Task: estimate the hybrid DFT (HSE06) result for triclinic Ag₅Cl₂F₅ (space group P1̄).
Answer: sizes of the largest moments within atomic spheres (Ag) 0.43 μB and sizes of the largest moments within atomic spheres (F) 0.15 μB

Task: estimate the DFT (r2SCAN) result for orthorhombic Zn₂Y₇Te₂ (space group Imm2).
Answer: magnetisation 0.042 T and spin polarisation at Fermi level 15 %